DFT results

Crystal & Space group & Method & Calculated bandgap energy [eV] \\
\hline
In2Ga5N4As3 & Cm, No. 8 & PBEsol & 0.00 \\